{"compound": "TiAuAl", "space_group": "F-43m", "system": "Pb substituting for Al, 1 in 8", "method": "PBEsol", "substitution energy E_sub [eV]": 1.43}
{"compound": "La5Si3O", "space_group": "Fmmm", "system": "Ga replacing Si (9-fold site), 1 of 12 replaced", "method": "HSE06", "substitution energy E_sub [eV]": 0.40}
{"compound": "delta′-Ti2N", "space_group": "I41/amd", "system": "Rh substituting for Ti, 1 in 20", "method": "PBEsol", "substitution energy E_sub [eV]": 2.19}
{"compound": "A15 Mo3Ir", "system": "Pt replacing Ir, 1 of 8 replaced", "method": "PBEsol", "substitution energy E_sub [eV]": -0.06}
{"compound": "In4GaBAs6", "space_group": "P1", "system": "Si substituting for B, 1 in 4", "method": "HSE06", "remark": "doubtful: it includes the strain energy of another functional's geometry", "substitution energy E_sub [eV]": -1.23}
{"compound": "Nb3Se4", "space_group": "P63/m", "system": "Br replacing Se (6-fold site), 1 of 24 replaced", "method": "r2SCAN", "substitution energy E_sub [eV]": 0.89}
{"compound": "Zr2CuP", "space_group": "Amm2", "system": "Pd replacing Cu, 1 of 7 replaced", "method": "PBEsol", "remark": "doubtful: it relaxed to a cell whose proportions differ from the given one's by over 8%", "substitution energy E_sub [eV]": -0.37}
{"compound": "MnCoPdNi", "space_group": "P42/mmc", "system": "Au substituting for Co, 1 in 8", "method": "r2SCAN", "substitution energy E_sub [eV]": -0.16}
{"compound": "Sr2GeO4", "space_group": "P21/c", "system": "Pd substituting for Ge, 1 in 4", "method": "PBEsol", "substitution energy E_sub [eV]": 6.45}
{"compound": "In2Al3PAs4", "space_group": "P1", "system": "Si substituting for P, 1 in 4", "method": "PBEsol", "substitution energy E_sub [eV]": 2.04}
{"compound": "Sr3GeO", "space_group": "Imma", "system": "Bi substituting for Ge, 1 in 8", "method": "PBEsol", "substitution energy E_sub [eV]": -0.57}
{"compound": "cubic CaSiO3 perovskite", "space_group": "Pm-3m", "system": "Ta substituting for Ca, 1 in 8", "method": "r2SCAN", "remark": "doubtful: the cell's symmetry or starting geometry may have kept it from a lower structure", "substitution energy E_sub [eV]": 9.76}
{"compound": "Cd5ZnSe5Te", "space_group": "Pmm2", "system": "Tl replacing Cd (site 5 of 5), 1 of 10 replaced", "method": "SevenNet-l3i5+D3(BJ) (machine-learned potential)", "substitution energy E_sub [eV]": 0.80}
{"compound": "NbW3Mo2C3", "space_group": "P3m1", "system": "vanadium replacing Nb, 1 of 4 replaced", "method": "PBEsol", "substitution energy E_sub [eV]": 0.09}
{"compound": "Mg14InSn", "space_group": "P4/mmm", "system": "Ga replacing Mg (site 2 of 5), 1 of 28 replaced", "method": "PET-OMat-S (machine-learned potential)", "substitution energy E_sub [eV]": -0.24}
{"compound": "ZrNi2Si2", "space_group": "I4/mmm", "system": "Ir substituting for Ni, 1 in 10", "method": "PBEsol", "substitution energy E_sub [eV]": 0.00}